| Compound | Space group | System | Method | Remark | Result |
|---|---|---|---|---|---|
| NbW3Mo | Fmm2 | (010) surface, 4.5 Å film | HSE06 | doubtful: it includes the strain energy of another functional's geometry | surface energy 3.27 J m⁻² |
| C15 TiCr2 | - | point defect Ga_Ti, 1/8 substitution | HSE06 | - | DOS near E_F (about ±0.4 eV) 0.471 states/eV per atom |
| Cr2Rh2C | - | thin (10-11)-oriented layer, thickness ≈ 9 Å, indices referred to the ordered cell, Fe substituted for the outermost Cr | r2SCAN | doubtful | total magnetic moment per atom 0.42 μB per atom |
| Ti4Nb3WCu4 | I4mm | - | r2SCAN | - | DOS near E_F (about ±0.4 eV) 0.792 states/eV per atom; ΔE_mix vs. P4/nmm TiWCu and P4/nmm TiNbCu 2.283 meV atom⁻¹ |
| SrGeTeO6(11-20) surface | P312 | thickness t = 7.6 Å | r2SCAN | - | ionization energy 7.00 eV |
| InGaTe2 | P3m1 | atomically thin sheet, 2 layers thick | HSE06+D3 | - | mean nearest-neighbour distance 2.688 Å; distance between the outermost atomic planes 14.15 Å; average interlayer spacing 8.885 Å |
| Ca2SnTe3(11-20) surface | P-3m1 | thickness t = 8.9 Å | TASK | - | computed bandgap 2.17 eV |
| Ba3SiO5 | P-43m | - | PBEsol+D4 | - | ε_s 15.2 |
| fully lithiated graphite (LiC6) | - | (10-10) surface plane, thickness t = 7.5 Å | r2SCAN | - | WF 5.69 eV |
| SrMgPd2(11-20) surface | R-3m | thickness t = 4.5 Å | r2SCAN | - | surface energy 0.95 J m⁻² |
| SrTiVO5 | C2/c | point defect Ti_V^{×}, 32-atom supercell, referenced to the pure elements | PBEsol | - | ΔE_f -2.07 eV |
| V3CrSe8 | R-3m | sheet, 2 layers | SCAN+rVV10 | - | DOS near E_F (about ±0.2 eV) 0.504 states/eV per atom; spin polarisation near the Fermi level 80.77 %; maximum site-projected spin moment 2.907 μ_B |
| NaO(010) surface | Immm | thickness t = 14.5 Å | r2SCAN+rVV10 | - | EA 2.10 eV |
| TiPo | P63/mmc | - | r2SCAN+D3(BJ)+SOC | - | DOS near E_F (about ±0.4 eV) 0.953 states/eV per atom |
| KReO4 | C2/c | point defect Cs_K, 1/4 substitution | LDA | - | computed widest band gap in the vicinity of the Fermi level 4.041 eV; computed E_gap (HOMO-LUMO) 4.041 eV |
| HfNiAuAl | P-3m1 | neutral Au vacancy, 32-atom cell, from the pure elements | MACE-MPA-0 (machine-learned potential) | - | ΔE_f 1.56 eV |